## Rb$_3$Nb(O$_2$)$_4$ (I$\bar{4}$2m)
DFT (r2SCAN) results
net magnetic moment μ: 0.0 μ_B/atom